Simulation summary

We ran r²SCAN on Yb₂LiF₇ in No. 35 and found that its m*_DOS (electrons) is 21 m_e, its N_C (300 K) is 2.4e+21 cm^-3, its E(next same-spin CB) − E(lowest CB) is 0.02 eV, its m_h* is 17 m_e, its m_h* (DOS) is 13 m_e and its VB effective density of states at 300 K is 1.2e+21 cm^-3. When Cs3ScAs2 in Ibam is calculated with r2SCAN+rVV10, the m*_DOS (electrons) is 0.52 m_e, the N_C (300 K) is 9.5e+18 cm^-3, the splitting between the lowest and second-lowest conduction bands is 0.34 eV, the m_h* is 0.71 m_e, the m_h* (DOS) is 1.1 m_e and the VB effective density of states at 300 K is 2.8e+19 cm^-3. When MgP₂ in No. 14 is calculated with r²SCAN, the m*_DOS (electrons) is 0.46 m_e, the N_C (300 K) is 7.9e+18 cm^-3, the splitting between the lowest and second-lowest conduction bands is 0.28 eV, the m_h* is 0.87 m_e, the m_h* (DOS) is 4.4 m_e and the VB effective density of states at 300 K is 2.3e+20 cm^-3. When FeCdKCl₅ in No. 15 is calculated with r2SCAN+U+rVV10, the m*_DOS (electrons) is 19 m_e, the N_C (300 K) is 2.1e+21 cm^-3, the E(next same-spin CB) − E(lowest CB) is 0.00 eV, the m_h* is 26 m_e, the m_h* (DOS) is 15 m_e and the VB effective density of states at 300 K is 1.5e+21 cm^-3. When HgAgAsS₃ in No. 9 is calculated with r²SCAN, the m*_DOS (electrons) is 0.73 m_e, the N_C (300 K) is 1.6e+19 cm^-3, the splitting between the lowest and second-lowest conduction bands is 0.85 eV, the m_h* is 1.4 m_e, the m_h* (DOS) is 2.2 m_e and the VB effective density of states at 300 K is 7.9e+19 cm^-3. When RbPmSe₂O₈ in No. 147 is calculated with r²SCAN, the m*_DOS (electrons) is 0.60 m_e, the N_C (300 K) is 1.2e+19 cm^-3, the splitting between the lowest and second-lowest conduction bands is 1.20 eV, the m_h* is 7.4 m_e, the m_h* (DOS) is 13 m_e and the VB effective density of states at 300 K is 1.2e+21 cm^-3. We ran r²SCAN on Al₂AuAgO₄ in No. 187 and found that its m*_DOS (electrons) is 0.71 m_e, its N_C (300 K) is 1.5e+19 cm^-3, its splitting between the lowest and second-lowest conduction bands is 1.52 eV, its m_h* is 0.73 m_e, its m_h* (DOS) is 3.9 m_e and its VB effective density of states at 300 K is 1.9e+20 cm^-3. We ran r2SCAN+U+rVV10 on PuFe₂CsCl₈ in No. 5 and found that its m*_DOS (electrons) is 13 m_e, its N_C (300 K) is 1.2e+21 cm^-3, its E(next same-spin CB) − E(lowest CB) is 0.01 eV, its energy separation to the opposite-spin conduction band minimum is 1.66 eV, its m_h* (DOS) is 22 m_e and its VB effective density of states at 300 K is 2.5e+21 cm^-3. When KCe2CuS5 in I4/mcm is calculated with r²SCAN, the m*_DOS (electrons) is 12 m_e, the N_C (300 K) is 1e+21 cm^-3, the splitting between the lowest and second-lowest conduction bands is 0.00 eV, the m_h* is 1.1 m_e, the m_h* (DOS) is 2.3 m_e and the VB effective density of states at 300 K is 9e+19 cm^-3. When Na3AsS4 in P-421c is calculated with r²SCAN, the m*_DOS (electrons) is 0.64 m_e, the N_C (300 K) is 1.3e+19 cm^-3, the splitting between the lowest and second-lowest conduction bands is 0.89 eV, the m_h* is 1.5 m_e, the m_h* (DOS) is 2.3 m_e and the VB effective density of states at 300 K is 8.7e+19 cm^-3. We ran r2SCAN+rVV10 on K2SiCl6 in Fm-3m and found that its m*_DOS (electrons) is 0.52 m_e, its N_C (300 K) is 9.4e+18 cm^-3, its splitting between the lowest and second-lowest conduction bands is 3.03 eV, its m_h* is 1.8 m_e, its m_h* (DOS) is 7.0 m_e and its VB effective density of states at 300 K is 4.6e+20 cm^-3. When Ti3GeO7 in P21/m is calculated with r2SCAN+U, the m*_DOS (electrons) is 3.2 m_e, the N_C (300 K) is 1.4e+20 cm^-3, the splitting between the lowest and second-lowest conduction bands is 0.02 eV, the m_h* is 2.5 m_e, the m_h* (DOS) is 5.7 m_e and the VB effective density of states at 300 K is 3.4e+20 cm^-3. When AuRb₆Br₅ in No. 12 is calculated with r2SCAN+rVV10, the m*_DOS (electrons) is 1.7 m_e, the N_C (300 K) is 5.5e+19 cm^-3, the splitting between the lowest and second-lowest conduction bands is 0.27 eV, the m_h* is 13 m_e, the m_h* (DOS) is 13 m_e and the VB effective density of states at 300 K is 1.2e+21 cm^-3. When Fr₂AsCl₅ in No. 107 is calculated with r2SCAN+rVV10, the m*_DOS (electrons) is 1.9 m_e, the N_C (300 K) is 6.5e+19 cm^-3, the splitting between the lowest and second-lowest conduction bands is 0.58 eV, the m_h* is 2.9 m_e, the m_h* (DOS) is 6.3 m_e and the VB effective density of states at 300 K is 3.9e+20 cm^-3. When IrSr₃O₆ in No. 14 is calculated with r²SCAN, the m*_DOS (electrons) is 2.0 m_e, the N_C (300 K) is 6.9e+19 cm^-3, the E(next same-spin CB) − E(lowest CB) is 0.22 eV, the m_h* is 4.5 m_e, the m_h* (DOS) is 5.3 m_e and the VB effective density of states at 300 K is 3.1e+20 cm^-3. We ran r²SCAN on BiMg₂O₆P in No. 62 and found that its m*_DOS (electrons) is 2.5 m_e, its N_C (300 K) is 1e+20 cm^-3, its splitting between the lowest and second-lowest conduction bands is 0.00 eV, its m_h* is 2.7 m_e, its m_h* (DOS) is 13 m_e and its VB effective density of states at 300 K is 1.1e+21 cm^-3.